Computed values

## rhombohedral LaAlO3 in R-3c, Mg on Al's site next to Sr on La's site
hybrid DFT (HSE06) results
remark: the host may rearrange around Mg_Al–Sr_La(+1); a level of Mg_Al–Sr_La may be missing
(0/+1) donor level above the valence band: 0.18 eV
(0/+1) donor level below the conduction band: 5.28 eV